| Formula | Space group | Theory | Remark | Result |
|---|---|---|---|---|
| CsSnH2F3 | C2/m, monoclinic | r2SCAN+rVV10 | - | heat of formation -1.85 eV per atom |
| NaIn3 | Pm-3m, cubic | PBE | - | ρ 5.76 g/cc; energy relative to competing phases -22 meV per atom; E_coh per atom 2.11 eV per atom; DOS at EF 0.51 per eV per atom |
| CaGe2O5 | Pbam, orthorhombic | r2SCAN | without LO-TO splitting | ω_max(Γ) 793 cm-1 |
| Fe2GaAl | I4/mmm, tetragonal | r2SCAN, from the Fermi surface | - | ⟨ħω_p⟩ 3.11 eV |